Relaxed structures from a DFT study of NO adsorbed on Ir(111) precovered with 2.9 PF3 per nm²

They can include metastable forms and reference structures, such as a clean host or a free molecule. Learned potentials proposed many of the starting structures, and made any amorphous part.

A slab (F9Ir96NOP3), relaxed in rev-vdW-DF2 with the first 64 atoms held:
110
Lattice="10.9144 0 0 -5.4572 9.4522 0 0 0 27.5" pbc="T T F"
Ir 1.364 0.788 6
Ir 4.093 0.788 6
Ir 6.822 0.788 6
Ir 9.55 0.788 6
Ir 0 3.151 6
Ir 2.729 3.151 6
Ir 5.457 3.151 6
Ir 8.186 3.151 6
Ir -1.364 5.514 6
Ir 1.364 5.514 6
Ir 4.093 5.514 6
Ir 6.822 5.514 6
Ir -2.729 7.877 6
Ir 0 7.877 6
Ir 2.729 7.877 6
Ir 5.457 7.877 6
Ir 0 0 8.228
Ir 2.729 0 8.228
Ir 5.457 0 8.228
Ir 8.186 0 8.228
Ir -1.364 2.363 8.228
Ir 1.364 2.363 8.228
Ir 4.093 2.363 8.228
Ir 6.822 2.363 8.228
Ir -2.729 4.726 8.228
Ir 0 4.726 8.228
Ir 2.729 4.726 8.228
Ir 5.457 4.726 8.228
Ir -4.093 7.089 8.228
Ir -1.364 7.089 8.228
Ir 1.364 7.089 8.228
Ir 4.093 7.089 8.228
Ir 0 1.575 10.456
Ir 2.729 1.575 10.456
Ir 5.457 1.575 10.456
Ir 8.186 1.575 10.456
Ir -1.364 3.938 10.456
Ir 1.364 3.938 10.456
Ir 4.093 3.938 10.456
Ir 6.822 3.938 10.456
Ir -2.729 6.301 10.456
Ir 0 6.301 10.456
Ir 2.729 6.301 10.456
Ir 5.457 6.301 10.456
Ir -4.093 8.665 10.456
Ir -1.364 8.665 10.456
Ir 1.364 8.665 10.456
Ir 4.093 8.665 10.456
Ir 1.364 0.788 12.684
Ir 4.093 0.788 12.684
Ir 6.822 0.788 12.684
Ir 9.55 0.788 12.684
Ir 0 3.151 12.684
Ir 2.729 3.151 12.684
Ir 5.457 3.151 12.684
Ir 8.186 3.151 12.684
Ir -1.364 5.514 12.684
Ir 1.364 5.514 12.684
Ir 4.093 5.514 12.684
Ir 6.822 5.514 12.684
Ir -2.729 7.877 12.684
Ir 0 7.877 12.684
Ir 2.729 7.877 12.684
Ir 5.457 7.877 12.684
Ir 8.194 0.009 14.915
Ir 1.363 2.36 14.892
Ir 4.109 2.365 14.902
Ir 6.834 2.367 14.913
Ir 9.545 2.355 14.907
Ir -0.002 4.734 14.911
Ir 2.735 4.733 14.89
Ir 5.464 4.729 14.882
Ir 8.183 4.726 14.892
Ir -4.089 7.091 14.924
Ir -1.36 7.081 14.899
Ir 1.356 7.083 14.903
Ir 4.097 7.086 14.897
Ir -5.449 9.444 14.902
Ir -2.738 9.438 14.908
Ir 0.006 9.447 14.885
Ir 5.447 1.525 17.06
Ir 0.025 1.589 17.065
Ir 2.746 1.588 17.067
Ir -1.361 3.932 17.067
Ir 1.391 3.911 17.067
Ir 6.858 3.931 17.15
Ir -2.692 6.295 17.061
Ir 2.719 6.311 17.062
Ir 5.445 6.31 17.138
Ir 4.107 8.634 17.069
Ir -1.34 8.668 17.064
Ir 1.37 8.659 17.064
Ir 4.061 3.911 17.162
Ir 8.2 1.56 17.294
Ir 0.012 6.291 17.307
Ir -4.08 8.667 17.305
N 5.469 4.699 18.461
P 8.17 1.554 19.454
P 0.02 6.281 19.463
P -4.037 8.755 19.462
O 5.475 4.697 19.676
F 8.672 0.275 20.217
F 0.799 0.548 20.193
F 6.803 1.735 20.201
F 9.006 2.627 20.237
F 0.937 5.256 20.218
F -1.32 5.99 20.231
F 0.447 7.58 20.235
F -2.645 8.746 20.194
F 6.176 7.631 20.298

A slab (F9Ir96NOP3), relaxed in rev-vdW-DF2 with the first 64 atoms held:
110
Lattice="10.9144 0 0 -5.4572 9.4522 0 0 0 27.5" pbc="T T F"
Ir 1.364 0.788 6
Ir 4.093 0.788 6
Ir 6.822 0.788 6
Ir 9.55 0.788 6
Ir 0 3.151 6
Ir 2.729 3.151 6
Ir 5.457 3.151 6
Ir 8.186 3.151 6
Ir -1.364 5.514 6
Ir 1.364 5.514 6
Ir 4.093 5.514 6
Ir 6.822 5.514 6
Ir -2.729 7.877 6
Ir 0 7.877 6
Ir 2.729 7.877 6
Ir 5.457 7.877 6
Ir 0 0 8.228
Ir 2.729 0 8.228
Ir 5.457 0 8.228
Ir 8.186 0 8.228
Ir -1.364 2.363 8.228
Ir 1.364 2.363 8.228
Ir 4.093 2.363 8.228
Ir 6.822 2.363 8.228
Ir -2.729 4.726 8.228
Ir 0 4.726 8.228
Ir 2.729 4.726 8.228
Ir 5.457 4.726 8.228
Ir -4.093 7.089 8.228
Ir -1.364 7.089 8.228
Ir 1.364 7.089 8.228
Ir 4.093 7.089 8.228
Ir 0 1.575 10.456
Ir 2.729 1.575 10.456
Ir 5.457 1.575 10.456
Ir 8.186 1.575 10.456
Ir -1.364 3.938 10.456
Ir 1.364 3.938 10.456
Ir 4.093 3.938 10.456
Ir 6.822 3.938 10.456
Ir -2.729 6.301 10.456
Ir 0 6.301 10.456
Ir 2.729 6.301 10.456
Ir 5.457 6.301 10.456
Ir -4.093 8.665 10.456
Ir -1.364 8.665 10.456
Ir 1.364 8.665 10.456
Ir 4.093 8.665 10.456
Ir 1.364 0.788 12.684
Ir 4.093 0.788 12.684
Ir 6.822 0.788 12.684
Ir 9.55 0.788 12.684
Ir 0 3.151 12.684
Ir 2.729 3.151 12.684
Ir 5.457 3.151 12.684
Ir 8.186 3.151 12.684
Ir -1.364 5.514 12.684
Ir 1.364 5.514 12.684
Ir 4.093 5.514 12.684
Ir 6.822 5.514 12.684
Ir -2.729 7.877 12.684
Ir 0 7.877 12.684
Ir 2.729 7.877 12.684
Ir 5.457 7.877 12.684
Ir 0.004 0.01 14.907
Ir -1.356 2.358 14.904
Ir 1.358 2.353 14.907
Ir 4.095 2.362 14.893
Ir 6.827 2.382 14.926
Ir 0.003 4.728 14.886
Ir 2.733 4.736 14.9
Ir 5.473 4.717 14.921
Ir 8.173 4.713 14.927
Ir -4.09 7.088 14.893
Ir -1.358 7.099 14.903
Ir 1.376 7.083 14.904
Ir 4.086 7.081 14.899
Ir -2.72 9.448 14.904
Ir -0.005 9.441 14.903
Ir 2.728 9.449 14.886
Ir 8.199 1.536 17.063
Ir 2.75 1.584 17.067
Ir 5.454 1.565 17.057
Ir -1.324 3.947 17.06
Ir 1.37 3.932 17.06
Ir 4.076 3.913 17.064
Ir -2.719 6.314 17.062
Ir 0.001 6.277 17.062
Ir 5.472 6.33 17.061
Ir -4.092 8.643 17.065
Ir 1.383 8.677 17.064
Ir 4.097 8.659 17.06
Ir 0.007 1.57 17.305
Ir 2.734 6.298 17.301
Ir -1.356 8.661 17.297
Ir 6.831 3.935 17.377
N 6.839 3.928 19.136
P -0.02 1.583 19.458
P 2.77 6.273 19.454
P -1.346 8.659 19.45
F 10.593 0.25 20.234
F 4.83 0.374 20.222
F 1.271 2.012 20.244
F -1.049 2.507 20.211
F 1.795 5.317 20.232
F 4.099 5.878 20.202
F -0.691 7.453 20.22
F 2.461 7.595 20.246
F -2.712 8.692 20.23
O 6.844 3.925 20.296

A slab (F9Ir96NOP3), relaxed in rev-vdW-DF2 with the first 64 atoms held:
110
Lattice="10.9144 0 0 -5.4572 9.4522 0 0 0 27.5" pbc="T T F"
Ir 1.364 0.788 6
Ir 4.093 0.788 6
Ir 6.822 0.788 6
Ir 9.55 0.788 6
Ir 0 3.151 6
Ir 2.729 3.151 6
Ir 5.457 3.151 6
Ir 8.186 3.151 6
Ir -1.364 5.514 6
Ir 1.364 5.514 6
Ir 4.093 5.514 6
Ir 6.822 5.514 6
Ir -2.729 7.877 6
Ir 0 7.877 6
Ir 2.729 7.877 6
Ir 5.457 7.877 6
Ir 0 0 8.228
Ir 2.729 0 8.228
Ir 5.457 0 8.228
Ir 8.186 0 8.228
Ir -1.364 2.363 8.228
Ir 1.364 2.363 8.228
Ir 4.093 2.363 8.228
Ir 6.822 2.363 8.228
Ir -2.729 4.726 8.228
Ir 0 4.726 8.228
Ir 2.729 4.726 8.228
Ir 5.457 4.726 8.228
Ir -4.093 7.089 8.228
Ir -1.364 7.089 8.228
Ir 1.364 7.089 8.228
Ir 4.093 7.089 8.228
Ir 0 1.575 10.456
Ir 2.729 1.575 10.456
Ir 5.457 1.575 10.456
Ir 8.186 1.575 10.456
Ir -1.364 3.938 10.456
Ir 1.364 3.938 10.456
Ir 4.093 3.938 10.456
Ir 6.822 3.938 10.456
Ir -2.729 6.301 10.456
Ir 0 6.301 10.456
Ir 2.729 6.301 10.456
Ir 5.457 6.301 10.456
Ir -4.093 8.665 10.456
Ir -1.364 8.665 10.456
Ir 1.364 8.665 10.456
Ir 4.093 8.665 10.456
Ir 1.364 0.788 12.684
Ir 4.093 0.788 12.684
Ir 6.822 0.788 12.684
Ir 9.55 0.788 12.684
Ir 0 3.151 12.684
Ir 2.729 3.151 12.684
Ir 5.457 3.151 12.684
Ir 8.186 3.151 12.684
Ir -1.364 5.514 12.684
Ir 1.364 5.514 12.684
Ir 4.093 5.514 12.684
Ir 6.822 5.514 12.684
Ir -2.729 7.877 12.684
Ir 0 7.877 12.684
Ir 2.729 7.877 12.684
Ir 5.457 7.877 12.684
Ir 5.469 0.003 14.908
Ir 1.371 2.363 14.896
Ir 4.123 2.365 14.917
Ir 6.811 2.356 14.916
Ir 9.551 2.358 14.89
Ir 0.004 4.739 14.905
Ir 2.742 4.736 14.894
Ir 5.46 4.722 14.875
Ir 8.184 4.724 14.891
Ir -1.347 7.085 14.902
Ir 1.359 7.086 14.909
Ir 4.096 7.09 14.915
Ir 6.823 7.076 14.896
Ir 2.736 9.44 14.913
Ir 5.448 9.437 14.899
Ir -2.723 9.45 14.898
Ir 0.021 1.585 17.062
Ir 2.718 1.569 17.066
Ir 8.216 1.587 17.076
Ir -1.365 3.912 17.063
Ir 1.392 3.906 17.072
Ir 4.063 3.928 17.148
Ir 6.879 3.918 17.143
Ir -2.701 6.306 17.063
Ir 2.71 6.296 17.056
Ir 5.487 6.313 17.13
Ir 1.377 8.645 17.065
Ir -4.066 8.654 17.065
Ir -1.383 8.658 17.063
Ir 5.468 1.52 17.31
Ir 0.005 6.28 17.298
Ir 4.113 8.668 17.295
N 5.479 4.732 18.443
P 5.419 1.419 19.47
P -0.039 6.172 19.455
P 4.192 8.663 19.454
O 5.489 4.742 19.661
F -0.037 4.762 20.146
F 5.456 0.013 20.172
F 4.181 2.005 20.233
F -1.252 6.796 20.231
F 3.995 7.315 20.227
F 5.498 9.149 20.176
F 8.616 0.081 20.256
F 6.559 2.104 20.297
F 1.127 6.821 20.281

A slab (F9Ir96NOP3), relaxed in rev-vdW-DF2 with the first 64 atoms held:
110
Lattice="10.9144 0 0 -5.4572 9.4522 0 0 0 27.5" pbc="T T F"
Ir 1.364 0.788 6
Ir 4.093 0.788 6
Ir 6.822 0.788 6
Ir 9.55 0.788 6
Ir 0 3.151 6
Ir 2.729 3.151 6
Ir 5.457 3.151 6
Ir 8.186 3.151 6
Ir -1.364 5.514 6
Ir 1.364 5.514 6
Ir 4.093 5.514 6
Ir 6.822 5.514 6
Ir -2.729 7.877 6
Ir 0 7.877 6
Ir 2.729 7.877 6
Ir 5.457 7.877 6
Ir 0 0 8.228
Ir 2.729 0 8.228
Ir 5.457 0 8.228
Ir 8.186 0 8.228
Ir -1.364 2.363 8.228
Ir 1.364 2.363 8.228
Ir 4.093 2.363 8.228
Ir 6.822 2.363 8.228
Ir -2.729 4.726 8.228
Ir 0 4.726 8.228
Ir 2.729 4.726 8.228
Ir 5.457 4.726 8.228
Ir -4.093 7.089 8.228
Ir -1.364 7.089 8.228
Ir 1.364 7.089 8.228
Ir 4.093 7.089 8.228
Ir 0 1.575 10.456
Ir 2.729 1.575 10.456
Ir 5.457 1.575 10.456
Ir 8.186 1.575 10.456
Ir -1.364 3.938 10.456
Ir 1.364 3.938 10.456
Ir 4.093 3.938 10.456
Ir 6.822 3.938 10.456
Ir -2.729 6.301 10.456
Ir 0 6.301 10.456
Ir 2.729 6.301 10.456
Ir 5.457 6.301 10.456
Ir -4.093 8.665 10.456
Ir -1.364 8.665 10.456
Ir 1.364 8.665 10.456
Ir 4.093 8.665 10.456
Ir 1.364 0.788 12.684
Ir 4.093 0.788 12.684
Ir 6.822 0.788 12.684
Ir 9.55 0.788 12.684
Ir 0 3.151 12.684
Ir 2.729 3.151 12.684
Ir 5.457 3.151 12.684
Ir 8.186 3.151 12.684
Ir -1.364 5.514 12.684
Ir 1.364 5.514 12.684
Ir 4.093 5.514 12.684
Ir 6.822 5.514 12.684
Ir -2.729 7.877 12.684
Ir 0 7.877 12.684
Ir 2.729 7.877 12.684
Ir 5.457 7.877 12.684
Ir -1.352 2.355 14.88
Ir 1.373 2.366 14.908
Ir 4.104 2.368 14.896
Ir 6.822 2.361 14.896
Ir -2.726 4.727 14.895
Ir 0.016 4.72 14.915
Ir 2.734 4.723 14.917
Ir 5.454 4.728 14.881
Ir -1.361 7.101 14.904
Ir 1.372 7.085 14.882
Ir 4.099 7.09 14.92
Ir 6.824 7.077 14.897
Ir -2.723 9.448 14.918
Ir -0.009 9.442 14.903
Ir 2.74 9.444 14.914
Ir 5.459 9.442 14.909
Ir 5.477 1.549 17.059
Ir 0.004 1.577 17.063
Ir 2.746 1.574 17.067
Ir 8.194 1.59 17.074
Ir -1.373 3.925 17.07
Ir 4.1 3.91 17.144
Ir -2.696 6.299 17.064
Ir 0.012 6.298 17.066
Ir 2.689 6.329 17.062
Ir 5.486 6.305 17.14
Ir -4.09 8.648 17.069
Ir 1.367 8.655 17.065
Ir 6.883 3.902 17.164
Ir 1.372 3.93 17.299
Ir -1.36 8.66 17.307
Ir 4.102 8.665 17.305
N 5.488 4.697 18.463
P 1.396 3.925 19.457
P -1.349 8.658 19.461
P 4.078 8.737 19.462
O 5.49 4.683 19.678
F 4.764 0.41 20.225
F 10.292 0.451 20.197
F 2.06 2.722 20.217
F 0.034 3.96 20.236
F 2.117 5.099 20.211
F -0.632 7.487 20.225
F -2.719 8.622 20.229
F 2.697 8.864 20.201
F 4.662 7.538 20.285

A slab (F9Ir96NOP3), relaxed in rev-vdW-DF2 with the first 64 atoms held:
110
Lattice="10.9144 0 0 -5.4572 9.4522 0 0 0 27.5" pbc="T T F"
Ir 1.364 0.788 6
Ir 4.093 0.788 6
Ir 6.822 0.788 6
Ir 9.55 0.788 6
Ir 0 3.151 6
Ir 2.729 3.151 6
Ir 5.457 3.151 6
Ir 8.186 3.151 6
Ir -1.364 5.514 6
Ir 1.364 5.514 6
Ir 4.093 5.514 6
Ir 6.822 5.514 6
Ir -2.729 7.877 6
Ir 0 7.877 6
Ir 2.729 7.877 6
Ir 5.457 7.877 6
Ir 0 0 8.228
Ir 2.729 0 8.228
Ir 5.457 0 8.228
Ir 8.186 0 8.228
Ir -1.364 2.363 8.228
Ir 1.364 2.363 8.228
Ir 4.093 2.363 8.228
Ir 6.822 2.363 8.228
Ir -2.729 4.726 8.228
Ir 0 4.726 8.228
Ir 2.729 4.726 8.228
Ir 5.457 4.726 8.228
Ir -4.093 7.089 8.228
Ir -1.364 7.089 8.228
Ir 1.364 7.089 8.228
Ir 4.093 7.089 8.228
Ir 0 1.575 10.456
Ir 2.729 1.575 10.456
Ir 5.457 1.575 10.456
Ir 8.186 1.575 10.456
Ir -1.364 3.938 10.456
Ir 1.364 3.938 10.456
Ir 4.093 3.938 10.456
Ir 6.822 3.938 10.456
Ir -2.729 6.301 10.456
Ir 0 6.301 10.456
Ir 2.729 6.301 10.456
Ir 5.457 6.301 10.456
Ir -4.093 8.665 10.456
Ir -1.364 8.665 10.456
Ir 1.364 8.665 10.456
Ir 4.093 8.665 10.456
Ir 1.364 0.788 12.684
Ir 4.093 0.788 12.684
Ir 6.822 0.788 12.684
Ir 9.55 0.788 12.684
Ir 0 3.151 12.684
Ir 2.729 3.151 12.684
Ir 5.457 3.151 12.684
Ir 8.186 3.151 12.684
Ir -1.364 5.514 12.684
Ir 1.364 5.514 12.684
Ir 4.093 5.514 12.684
Ir 6.822 5.514 12.684
Ir -2.729 7.877 12.684
Ir 0 7.877 12.684
Ir 2.729 7.877 12.684
Ir 5.457 7.877 12.684
Ir 1.371 2.361 14.889
Ir 4.104 2.378 14.903
Ir 6.833 2.356 14.904
Ir 9.553 2.351 14.9
Ir -2.724 4.727 14.894
Ir 0.01 4.739 14.907
Ir 2.75 4.729 14.9
Ir 5.453 4.727 14.914
Ir -4.09 7.101 14.912
Ir -1.358 7.082 14.9
Ir 1.363 7.075 14.907
Ir 4.101 7.104 14.91
Ir -2.734 9.446 14.906
Ir 2.731 9.445 14.884
Ir 5.458 9.44 14.914
Ir -0.001 9.45 14.892
Ir 1.319 8.648 17.048
Ir 0.055 1.621 17.055
Ir 2.749 1.576 17.059
Ir 5.472 1.562 17.065
Ir -1.36 3.931 17.068
Ir 1.383 3.922 17.062
Ir 6.866 3.922 17.071
Ir -2.731 6.271 17.068
Ir 2.749 6.307 17.062
Ir 5.465 6.309 17.07
Ir -1.34 8.672 17.06
Ir 8.192 1.588 17.222
Ir 4.086 8.65 17.211
Ir 4.111 3.937 17.3
Ir 0.007 6.283 17.309
Ir -4.059 8.659 17.298
N 8.851 0.38 18.654
P 4.145 3.927 19.457
P 0.002 6.248 19.463
P -3.991 8.712 19.454
O 8.769 0.336 19.844
F 0.757 0.439 20.21
F 3.189 2.952 20.235
F 5.48 3.571 20.202
F 0.781 5.105 20.21
F 3.804 5.249 20.235
F -1.363 6.113 20.23
F -2.598 8.802 20.178
F 0.587 7.472 20.254
F 6.32 7.517 20.273

A slab (F9Ir96P3), relaxed in rev-vdW-DF2 with the first 64 atoms held:
108
Lattice="10.9144 0 0 -5.4572 9.4522 0 0 0 27.5" pbc="T T F"
Ir 1.364 0.788 6
Ir 4.093 0.788 6
Ir 6.822 0.788 6
Ir 9.55 0.788 6
Ir 0 3.151 6
Ir 2.729 3.151 6
Ir 5.457 3.151 6
Ir 8.186 3.151 6
Ir -1.364 5.514 6
Ir 1.364 5.514 6
Ir 4.093 5.514 6
Ir 6.822 5.514 6
Ir -2.729 7.877 6
Ir 0 7.877 6
Ir 2.729 7.877 6
Ir 5.457 7.877 6
Ir 0 0 8.228
Ir 2.729 0 8.228
Ir 5.457 0 8.228
Ir 8.186 0 8.228
Ir -1.364 2.363 8.228
Ir 1.364 2.363 8.228
Ir 4.093 2.363 8.228
Ir 6.822 2.363 8.228
Ir -2.729 4.726 8.228
Ir 0 4.726 8.228
Ir 2.729 4.726 8.228
Ir 5.457 4.726 8.228
Ir -4.093 7.089 8.228
Ir -1.364 7.089 8.228
Ir 1.364 7.089 8.228
Ir 4.093 7.089 8.228
Ir 0 1.575 10.456
Ir 2.729 1.575 10.456
Ir 5.457 1.575 10.456
Ir 8.186 1.575 10.456
Ir -1.364 3.938 10.456
Ir 1.364 3.938 10.456
Ir 4.093 3.938 10.456
Ir 6.822 3.938 10.456
Ir -2.729 6.301 10.456
Ir 0 6.301 10.456
Ir 2.729 6.301 10.456
Ir 5.457 6.301 10.456
Ir -4.093 8.665 10.456
Ir -1.364 8.665 10.456
Ir 1.364 8.665 10.456
Ir 4.093 8.665 10.456
Ir 1.364 0.788 12.684
Ir 4.093 0.788 12.684
Ir 6.822 0.788 12.684
Ir 9.55 0.788 12.684
Ir 0 3.151 12.684
Ir 2.729 3.151 12.684
Ir 5.457 3.151 12.684
Ir 8.186 3.151 12.684
Ir -1.364 5.514 12.684
Ir 1.364 5.514 12.684
Ir 4.093 5.514 12.684
Ir 6.822 5.514 12.684
Ir -2.729 7.877 12.684
Ir 0 7.877 12.684
Ir 2.729 7.877 12.684
Ir 5.457 7.877 12.684
Ir 6.825 2.349 14.896
Ir -1.351 2.355 14.887
Ir 1.369 2.367 14.916
Ir 4.091 2.356 14.887
Ir -2.715 4.73 14.896
Ir 0.016 4.723 14.912
Ir 2.723 4.72 14.913
Ir 5.452 4.729 14.899
Ir -4.088 7.094 14.887
Ir -1.356 7.099 14.914
Ir 1.371 7.085 14.886
Ir 4.095 7.099 14.913
Ir -2.719 9.447 14.915
Ir -0.005 9.439 14.913
Ir 2.739 9.441 14.912
Ir 5.456 9.446 14.916
Ir 0 1.579 17.067
Ir 2.753 1.568 17.068
Ir 5.473 1.591 17.069
Ir 8.189 1.589 17.073
Ir -1.376 3.929 17.068
Ir 4.131 3.929 17.073
Ir 6.838 3.929 17.075
Ir -2.734 6.281 17.073
Ir 0.021 6.291 17.069
Ir 2.734 6.301 17.071
Ir 5.485 6.272 17.069
Ir -4.08 8.647 17.068
Ir 1.377 8.651 17.068
Ir 1.38 3.929 17.303
Ir -1.349 8.654 17.303
Ir 4.107 8.658 17.303
P 1.384 3.922 19.457
P -1.343 8.649 19.457
P 4.106 8.672 19.457
F 4.799 0.382 20.226
F 10.286 0.392 20.215
F 2.064 2.727 20.219
F 0.017 3.929 20.23
F 2.081 5.102 20.226
F -0.653 7.46 20.219
F 4.752 7.471 20.235
F -2.712 8.643 20.23
F 2.735 8.722 20.223
